DFT results

Crystal, Symmetry, System, Theory, Work function [eV]
BaAgP, P63/mmc, "(11-20) surface, 6.6 Å film", DFT (PBEsol), 3.60
ZrCu2Ga, P63/mmc, "(10-10) surface, 10.8 Å film", DFT-LDA, 3.97
tetragonal FeCo4(110) surface, I4/m, 13.2 Å slab, HSE06 hybrid DFT, 3.87
triclinic Ti5Mo(110) surface, P-1, 10.5 Å slab, r2SCAN meta-GGA, 3.86